| Formula | Space group | Case | Theory | Remark | Result |
|---|---|---|---|---|---|
| AuNb<sub>2</sub>Pt<sub>9</sub> | P4/mmm | - | DFT-HSE06 | - | density of states N(E) averaged over approximately E<sub>F</sub> ± 0.4 eV 0.323 states/eV per atom |
| Ti3In | Pm-3m | (111) surface, 7.1 Å film | vdW-DF3-opt2 | doubtful: it includes the strain energy of another functional's geometry | surface formation energy 1.91 J/m2 |
| CdGeIn<sub>2</sub>Se<sub>4</sub> | I-42m | - | r²SCAN+rVV10 | - | cell volume per atom 26.5 Å^3/atom |
| BrCClN<sub>2</sub>Sr<sub>2</sub> | Cm | gallium replacing carbon, Ga doping level: 12.5% | r²SCAN+D4 | - | calculated largest E<sub>g</sub> near the Fermi energy 3.526 eV; calculated E<sub>LUMO</sub> − E<sub>HOMO</sub> 0.689 eV |
| shandite Co3Sn2Se2 | R-3m | neutral Co-on-Se antisite, 28-atom cell, from the pure elements | MACE-MPA-0 (machine-learned potential) | - | E<sub>f</sub> 2.30 eV |
| magnesium cyanamide (MgCN<sub>2</sub>) | R-3m | - | DFT-HSE06 | - | calculated largest E<sub>g</sub> near the Fermi energy 5.055 eV; calculated E<sub>LUMO</sub> − E<sub>HOMO</sub> 5.055 eV |
| Ge<sub>2</sub>O<sub>6</sub>Zr | C2/c | tin replacing zirconium, 1 out of 4 | DFT-HSE06 | doubtful: it includes the strain energy of another functional's geometry | substitution energy E<sub>sub</sub> 6.10 eV |
| La2Ru3RhGe4 | P-4m2 | neutral Ge vacancy (next to 1 Ge, 2 Rh and 2 Ru), 30-atom cell, from the pure elements | DFT-PBEsol | - | E<sub>f</sub> 3.85 eV |